DFT results

Crystal; Symmetry; Case; Method; Theoretical lowest direct bandgap [eV]
Zr₂SnPtSe₈; #156; +3% equibiaxial strain in (0001); r2SCAN+D3(BJ); 0.822
LuRhF₆; #148; -; B3LYP+SOC; 4.502